Within rigid-ion Morse (force field), ordered BaZr₀.₅Ti₀.₅O₃ (P4/mmm, no. 123) (+1% uniaxial strain along [110]) is found to have an atomic volume of 14 Å^3/atom.

ordered Sn₀.₅Si₀.₅O₂ (F4̄3m, no. 216) was studied in MACE-MPA-0+D3(BJ) (machine-learned potential), where its atomic volume equals 23 Å^3/atom.